Simulation summary

N12 gives Zr2CdN [Cmcm] (on the lattice of Zr2ZnN) a calculated band gap of 0.00 eV.
TM gives rhombohedral Rh3PO7 [No. 160] (on the lattice of Co3PO7) a calculated band gap of 0.00 eV.
evGW0@r2SCAN gives orthorhombic Sc2VAsO8 [No. 38] (+1.5% biaxial strain in the (001) plane) a calculated band gap of 6.31 eV.
LDA predicts that tetragonal RbCdCl2Br [No. 123] has a calculated band gap of 1.02 eV.
HISS gives Hf3InP [Cmcm] (+1.6% uniaxial strain along [010]) a calculated band gap of 0.00 eV.
r²SCAN predicts that rhombohedral In3Se4 [No. 166] (at 3 GPa) has a calculated band gap of 0.00 eV. As measured, In3Se4 (phase not stated) has an optical gap of 0.55 eV (approximate, self-doped n-type).
HSE12s+SOC predicts that SrZn4Ge3 [P4/mmm] has a calculated band gap of 0.00 eV.
HSE06 predicts that rhombohedral Ba2PtCu [No. 160] (-2.25% biaxial strain in the (0001) plane) has a calculated band gap of 0.00 eV.